- reaction H2* → 2 H* on Al-terminated Al3Ta(110) precovered with 8.6 CH3 per nm², A = 1.4 nm²: rev-vdW-DF2 (remark: the layer has a lower arrangement that the search missed; the saddle is mainly another motion than the bond's breaking) H–H distance at the transition state (breaking bond) 0.77 angstrom, absolute value of the transition-state imaginary frequency, frozen slab 382 cm⁻¹, ΔE_ZPE‡ for the forward reaction 0.04 eV
- reaction H2* + Cl* → HCl* + H* on Si-terminated MnP-type RhSi(011) (axes b < a < c) precovered with 8.8 Cl per nm², A = 1.58 nm²: rev-vdW-DF2 H–H distance at the transition state (breaking bond) 1.03 angstrom, hydrogen-chlorine distance in the activated complex (bond being formed) 1.67 angstrom, absolute value of the transition-state imaginary frequency, frozen slab 853 cm⁻¹, q_Bader(ads) at the TS -0.24 e, ΔE_ZPE‡ for the forward reaction -0.11 eV